Computed values

At the GGA-PBEsol level, a single Cl atom adsorbed on Ir(110) shows an adatom–Ir bond length (shortest) at the most stable site of 2.35 Å, a height above the topmost atom of the clean surface at the most stable adsorption site of 1.96 Å, a Bader charge at the most stable site of -0.34 e and an absolute Hirshfeld spin moment of the adatom at its most stable site of 0.00 μB.